Calculated properties

Measurements on bulk MgCl2 (R-3m) find a band gap of 9.2 eV. According to PBE+D3(BJ), a sheet of β-MgCl2 (space group P-3m1) (4 layers) has a theoretical VBM–CBM gap of 5.71 eV.